Simulation summary

| crystal | method | result |
|---|---|---|
| Al(111)/PbO(100) interface | r²SCAN+rVV10 | minimum atom–atom distance between film and substrate 3.31 Å; interface dipole potential step ΔV 0.562 eV |
| P63/mmc Cd(0001) on P63mc AlN(0001)A, fit 3 | r²SCAN+rVV10 | minimum atom–atom distance between film and substrate 2.21 Å; interface dipole potential step ΔV 0.842 eV |
| NiSi2(110)/InOF(100) interface | r²SCAN+rVV10 | minimum atom–atom distance between film and substrate 1.66 Å; interface dipole potential step ΔV -0.936 eV |
| Tc(0001)/Ag3PS4(010) interface | r²SCAN+rVV10 | minimum atom–atom distance between film and substrate 2.28 Å; interface dipole potential step ΔV -0.755 eV |
| TbHg(100)/ZnO(10-10) interface, fit 2 | r²SCAN+rVV10 | minimum atom–atom distance between film and substrate 2.17 Å; interface dipole potential step ΔV -0.997 eV |
| Co2FeAl(100)/MgH2(100) interface | r²SCAN+rVV10 | minimum atom–atom distance between film and substrate 1.56 Å; interface dipole potential step ΔV 0.00739 eV |
| HfRu(100)/LiH(100) interface | r²SCAN+rVV10 | minimum atom–atom distance between film and substrate 1.78 Å; interface dipole potential step ΔV 2.07 eV |
| Ti(0001)/NiO(100) interface | r²SCAN+rVV10 | minimum atom–atom distance between film and substrate 1.96 Å |
| Fm-3m ErSb(100) on Fm-3m SrS(100), fit 2 | r²SCAN+rVV10 | minimum atom–atom distance between film and substrate 2.78 Å; interface dipole potential step ΔV 0.731 eV |
| ZnSe(110)/SiO2(100) (P41212) interface | r²SCAN+rVV10 | minimum atom–atom distance between film and substrate 1.84 Å |
| Au(111)/CaWO4(112) interface | r²SCAN+rVV10 | minimum atom–atom distance between film and substrate 2.32 Å; interface dipole potential step ΔV 0.254 eV |
| Pnma TiB(001) on P-3m1 MgAl2C2(0001) | r²SCAN+rVV10 | minimum atom–atom distance between film and substrate 1.66 Å; interface dipole potential step ΔV 0.840 eV |